Simulation summary

compound; space group; system; method; remark; result
CuZn2AlTe4; I-42m, no. 121; -; r2SCAN; -; net moment 0.00 μB/atom
ZrFe4Ge2; Pnnm, no. 58; -; r2SCAN; -; volume 14.2 Å³/atom
Sc3Co8Sn; P3m1; -; r2SCAN; -; "shear modulus 24 GPa; Young's modulus 68 GPa"
YCr(BO3)2; R-3; -; r2SCAN; the magnetic order is undecided; net moment 0.00 μB/atom
SrCa(CO3)2; Pmc2_1, no. 26; -; r²SCAN+rVV10; -; net moment 0.00 μB/atom
YHfN2; R-3m, no. 166; (10-17) surface plane; r2SCAN; -; work function 2.59 eV
Na4RhO4; I4/m, no. 87; -; r2SCAN; -; "density 3.63 g/cm³; energy above competing phases 18 meV/atom; cohesive energy 3.72 eV/atom"
defect chalcopyrite mercury gallium telluride; -; -; HSE06; -; "calculated least direct gap 1.53 eV; calculated band gap with spin-orbit coupling 1.22 eV"
BaGdZn2Ge2; P6_3/mmc, no. 194; -; r2SCAN; -; "largest atomic moment 7.11 μB; magnetisation 0.00 T; size of the spin polarisation at Fermi level 0.00 %; lead of parallel spins over the best other order -11 meV per magnetic atom"
Y5Mo2O12; C2/m, no. 12; -; r2SCAN; the magnetic order is undecided; "largest atomic moment 0.20 μB; magnetisation 0.05 T; lead of parallel spins over the best other order 0.0 meV per magnetic atom"
YIrSn; Pnma, no. 62; -; r2SCAN; -; net moment 0.00 μB/atom
ordered GeSe0.8S0.2; C2/m, no. 12; -; HSE06; -; calculated least direct gap 0.09 eV